Simulation summary

[rev-vdW-DF2] Rh(CO)₂* → Rh(CO)* + CO* on Rh(100) (remark: an earlier saddle may be higher): Rh-O distance in the transition state (breaking bond) = 3.03 Å, magnitude of the transition state's imaginary frequency (rigid slab) = 49 cm-1, net Bader charge on the adsorbate in the transition state = -0.51 e, zero-point correction to the forward barrier = -0.03 eV
[r2SCAN-D4//rev-vdW-DF2] solid C9H27Ge3P (SMILES [CH3][Ge]([CH3])([CH3])[P]([Ge]([CH3])([CH3])[CH3])[Ge]([CH3])([CH3])[CH3]), molecular crystal, space group P21/c, 4 formula units per primitive cell, hypothetical packing copied from the Si analogue (remark: the same calculation in rev-vdW-DF2 missed its lab check on differences between like compounds; melting and decomposition are ignored): log10 of the vapor pressure in Pa (0 °C) = 1.0, log10 of the vapor pressure in Pa (25 °C) = 2.2, log10 of the vapor pressure in Pa (50 °C) = 3.3, log10 of the vapor pressure in Pa (100 °C) = 5.0, sublimation temperature at a vapor pressure of 1 Torr = 296 K
[PBEsol] Ru (space group P6₃/mmc, no. 194), adsorbed Br* on the (0001) facet, unreconstructed, with the A step (close-packed, with a square microfacet), on the vicinal (01-19) surface with terraces 10.5 Å wide on average, between A and B steps in turn, one Br per 8.1 Å of step, with Br at the step, in an hcp hollow, bonded to 2 Ru of the step's edge and 1 Ru of the terrace (remark: converged only to about 0.04 eV): change in the work function from the clean surface's = -0.06 eV
[transition-state theory with Eckart tunneling on PBE0-D3(BJ)//ωB97X-D3(BJ)] the gas-phase ligand exchange SiF4 + SiCl(CH3)3 → SiClF3 + SiF(CH3)3 (remark: not checked against measurements): log10 of the rate constant in cm³ molecule⁻¹ s⁻¹ (100 °C, high-pressure limit) = -36.1, log10 of the rate constant in cm³ molecule⁻¹ s⁻¹ (200 °C, high-pressure limit) = -31.5, log10 of the rate constant in cm³ molecule⁻¹ s⁻¹ (300 °C, high-pressure limit) = -28.5, log10 of the rate constant in cm³ molecule⁻¹ s⁻¹ (400 °C, high-pressure limit) = -26.4
[BEEF-vdW on rev-vdW-DF2 geometries] hydroxylated monoclinic HfO₂ (-111) carrying terminal OH at 2.3 nm⁻² and bridging OH at 2.3 nm⁻², ordered monolayer of the silanetriol C12H28O3Si (O-H* + R-Si(OH)3 → O-Si(OH)2R* + H2O, R = dodecyl) (remark: this kind of calculation missed its lab check; the silanes aren't cross-linked; at one density or more, protons moved, so the layer isn't quite the equation's product; at one density or more, includes a rearrangement of the surface): packing density with the lowest energy per molecule (out of 2.29 and 4.58) = 2.29 molecules/nm²
[HSE06] an N vacancy near the interface of SiO2 on Si3N4 (model 2), 2.2 Å into the amorphous Si3N4 from interface 2, at a site bonded to 3 Si (remark: one site in one model; one charge is only metastable; the glass itself may hold the carrier; this method missed its lab check): transition level above valence band of amorphous Si3N4 (-1/-2) = 4.54 eV, transition level below conduction band of amorphous Si3N4 (-1/-2) = -0.09 eV, transition level above valence band of amorphous SiO2 (-1/-2) = 7.16 eV, transition level below conduction band of amorphous SiO2 (-1/-2) = 0.32 eV
[G0W0@ωB97X-D3(BJ)//ωB97X-D3(BJ)] gaseous [NbCl5]2, name: niobium pentachloride dimer (remark: not checked against measurements): binding energy of occupied level 7 (counted from the highest, with levels of like energy grouped) = 13.4 eV, binding energy of occupied level 8 (counted from the highest, with levels of like energy grouped) = 13.7 eV, binding energy of occupied level 9 (counted from the highest, with levels of like energy grouped) = 14.0 eV, binding energy of occupied level 10 (counted from the highest, with levels of like energy grouped) = 14.3 eV, binding energy of occupied level 11 (counted from the highest, with levels of like energy grouped) = 14.4 eV, binding energy of occupied level 12 (counted from the highest, with levels of like energy grouped) = 14.7 eV
[harmonic transition-state theory on RPBE//rev-vdW-DF2] MoF₆* + H* → MoF₅* + HF* step on Si-terminated MoSi₂(112) (tetragonal phase) at 7.3 nm⁻² H precoverage, 1.24 nm² cell (remark: the layer rearranges into a higher form than its reference, and a lower one may exist; a ligand has nearly left the adsorbed molecule; a lower path, on which other bonds change too, may exist; may be too fast, as any rise to the separated fragments isn't counted): log10 of the forward rate constant in s⁻¹ (200 °C, per site at unit coverages) = -10.7, log10 of the forward rate constant in s⁻¹ (300 °C, per site at unit coverages) = -6.4, log10 of the forward rate constant in s⁻¹ (400 °C, per site at unit coverages) = -3.3
[binary-encounter-Bethe (BEB) theory on G0W0 levels//ωB97X-D3(BJ)] gaseous MoMe, name: methylmolybdenum (remark: not checked against measurements): peak total electron-impact ionization cross section = 11.0 Å², electron energy at the peak of the ionization cross section = 61 eV
[r²SCAN] rhombohedral LaAlO₃ (space group R-3c, no. 167), As on the La site (AsLa): Bader charge of the As atom (defect charge +2) = 2.63 e, Bader charge of the As atom (defect charge 0) = 1.77 e, Bader charge of the As atom (defect charge -1) = 1.19 e, Bader charge of the As atom (defect charge -2) = 0.69 e
[r2SCAN+rVV10] free-standing (100) slab of polar orthorhombic (Pca21) Hf₀.₅Zr₀.₅O₂ with 6 cation layers, polar axis c, Hf and Zr in alternate planes, 1×2 cell, bare, doped with 2 Sc for Hf and 1 O vacancy per 51 Å² cell, dopants in the middle layers (remark: not checked against measurements; the doped film is only metastable; the k-mesh can miss a band edge): ionisation energy (face with the higher vacuum level before doping) = 7.58 eV, ionisation energy (face with the lower vacuum level before doping) = 7.63 eV, electron affinity (face with the higher vacuum level before doping) = 3.58 eV, electron affinity (face with the lower vacuum level before doping) = 3.63 eV, theoretical band gap (counting any surface states) = 4.0 eV
[r2SCAN+rVV10] β-Si₃N₄(0001) surface with 6.0 NH₂/nm² and 6.0 NH/nm², reaction N-Ti(NMe2)3* + N2H4 → N-Ti(NMe2)2(NHNH2)* + HNMe2 (co-reactant's ligand exchange; following N-H* + Ti(NMe2)4 → N-Ti(NMe2)3* + HNMe2; the grafted Ti is bonded to one NH of the surface), 1.50 nm² cell: H-N distance at the transition state (a bond that the reaction forms) = 1.26 Å, Ti-N distance at the transition state (a bond that the reaction forms) = 2.22 Å, N-H distance at the transition state (a bond that the reaction breaks) = 1.32 Å, Ti-N distance at the transition state (a bond that the reaction breaks) = 2.19 Å, lower bound on the transition state's imaginary frequency = 1110 cm-1